Task: estimate the B2GP-PLYP-D3(BJ)//ωB97X-D3(BJ) result for the gas-phase dissociative electron attachment e⁻ + SiEt(OMe)3 → Si(OMe)3 + C2H5⁻ (remark: not checked against measurements).
Answer: thermochemical threshold at 0 K 4.22 eV

Q: What does B2GP-PLYP-D3(BJ)//ωB97X-D3(BJ) give for the gas-phase dissociative electron attachment e⁻ + GaH2(NMe3) → GaH(NMe3) + H⁻ (remark: not checked against measurements)?
A: The thermochemical threshold at 0 K is 1.45 eV.

Q: What does ωB97M-V//ωB97X-D3(BJ) give for the gas-phase dissociative ionization e⁻ + [NbCl5]2 → NbCl5⁺ + NbCl5 + 2 e⁻ (remark: not checked against measurements)?
A: The thermochemical threshold at 0 K is 10.80 eV.

Task: estimate the r2SCAN-D4//ωB97X-D3(BJ) result for the gas-phase ion-pair dissociation e⁻ + SnO(OH)2 → Sn(OH)2⁺ + O⁻ + e⁻ (remark: not checked against measurements).
Answer: thermochemical threshold at 0 K 10.31 eV

Q: What does B2GP-PLYP-D3(BJ)//ωB97X-D3(BJ) give for the gas-phase dissociative electron attachment e⁻ + dmap → (CH3)2NCH2CHCH3 + O⁻ (parent molecule: 1-dimethylamino-2-propoxyl radical) (remark: not checked against measurements)?
A: The thermochemical threshold at 0 K is 2.47 eV.

Task: estimate the CCSD(T)//ωB97X-D3(BJ) result for dissociative ionization of gaseous AlCl2(AsH3) to AlCl2⁺ + AsH3 + 2e⁻ by electron impact (remark: not checked against measurements).
Answer: thermochemical threshold at 0 K 8.21 eV

Task: estimate the ωB97M-V//ωB97X-D3(BJ) result for the gas-phase dissociative electron attachment e⁻ + GaH2(OMe) → GaH2⁻ + OCH3 (remark: not checked against measurements).
Answer: thermochemical threshold at 0 K 2.76 eV

Q: What does PBE0-D3(BJ)//ωB97X-D3(BJ) give for the gas-phase dissociative electron attachment e⁻ + Al(OAc)3 → Al(OAc)2⁻ (rearranged) + OAc (remark: not checked against measurements)?
A: The thermochemical threshold at 0 K is 4.63 eV.

Q: What does CCSD(T)//ωB97X-D3(BJ) give for the gas-phase dissociative ionization e⁻ + GeCl2(OH)2 → GeCl(OH)2⁺ + Cl + 2 e⁻ (remark: not checked against measurements)?
A: The thermochemical threshold at 0 K is 11.97 eV.

Task: estimate the ωB97M-V//ωB97X-D3(BJ) result for dissociative electron capture by gaseous CHF2CF2CHF2 to give CHF2CFCHF2 + F⁻ (parent molecule: 1,1,2,2,3,3-hexafluoropropane) (remark: not checked against measurements).
Answer: thermochemical threshold at 0 K 1.69 eV

Q: What does r2SCAN-D4//ωB97X-D3(BJ) give for the gas-phase ion-pair formation e⁻ + SeHMe → SeMe⁺ + H⁻ + e⁻ (remark: not checked against measurements)?
A: The thermochemical threshold at 0 K is 11.25 eV.

Q: What does r2SCAN-D4//ωB97X-D3(BJ) give for the fragmentation of an isolated N2H4 molecule into NH2⁻ and NH2 upon electron attachment (parent molecule: hydrazine) (remark: not checked against measurements)?
A: The thermochemical threshold at 0 K is 1.91 eV.

Q: What does ωB97M-V//ωB97X-D3(BJ) give for the gas-phase DEA reaction PF2Br + e⁻ → PF2⁻ + Br (remark: not checked against measurements)?
A: The thermochemical threshold at 0 K is 2.19 eV.

Q: What does CCSD(T)//ωB97X-D3(BJ) give for ion-pair production in the gas phase (e + GeCl(OH)3 → GeCl(OH)2⁺ + OH⁻ + e) (remark: not checked against measurements)?
A: The thermochemical threshold at 0 K is 10.62 eV.

Task: estimate the B2GP-PLYP-D3(BJ)//ωB97X-D3(BJ) result for dissociative electron attachment to gas-phase MoCl4(NH2) forming NH2⁻ and MoCl4 (remark: not checked against measurements).
Answer: thermochemical threshold at 0 K 1.65 eV

Task: estimate the ωB97M-V//ωB97X-D3(BJ) result for the gas-phase EI fragmentation pathway CHClBrI + e⁻ → CHBrI + Cl⁺ + 2e⁻.
Answer: thermochemical threshold at 0 K 16.17 eV

Q: What does PBE0-D3(BJ)//ωB97X-D3(BJ) give for dissociative electron capture by gaseous SiH2(C2H4) to give SiH(C2H4) + H⁻ (remark: not checked against measurements)?
A: The thermochemical threshold at 0 K is 3.14 eV.

Q: What does B2GP-PLYP-D3(BJ)//ωB97X-D3(BJ) give for the gas-phase ion-pair dissociation e⁻ + AsOCl3 → AsOCl2⁺ + Cl⁻ + e⁻ (remark: not checked against measurements)?
A: The thermochemical threshold at 0 K is 8.80 eV.

Q: What does CCSD(T)//ωB97X-D3(BJ) give for the gas-phase ion-pair formation e⁻ + SnMe2F → SnMeF⁺ + CH3⁻ + e⁻ (remark: not checked against measurements)?
A: The thermochemical threshold at 0 K is 9.94 eV.

Task: estimate the CCSD(T)//ωB97X-D3(BJ) result for the gas-phase dissociative ionization e⁻ + TaCl2I → TaClI + Cl⁺ + 2 e⁻ (remark: not checked against measurements; a ground state's spin is unsure).
Answer: thermochemical threshold at 0 K 17.63 eV

Task: estimate the r2SCAN-D4//ωB97X-D3(BJ) result for the gas-phase dissociative electron attachment e⁻ + SiMe(OMe)2 → SiMe(OMe)⁻ + OCH3 (remark: not checked against measurements).
Answer: thermochemical threshold at 0 K 3.09 eV

Q: What does r2SCAN-D4//ωB97X-D3(BJ) give for the gas-phase dissociative electron attachment e⁻ + AlMe2(iBu) → AlMe(iBu) + CH3⁻ (remark: not checked against measurements)?
A: The thermochemical threshold at 0 K is 3.37 eV.

Q: What does ωB97M-V//ωB97X-D3(BJ) give for the gas-phase dissociative ionization e⁻ + FeCl2(CO)2 → FeCl2(CO) + CO⁺ + 2 e⁻ (remark: not checked against measurements)?
A: The thermochemical threshold at 0 K is 14.71 eV.

Task: estimate the ωB97M-V//ωB97X-D3(BJ) result for dissociative electron capture by gaseous CClI to give CI + Cl⁻ (remark: not checked against measurements).
Answer: thermochemical threshold at 0 K -0.13 eV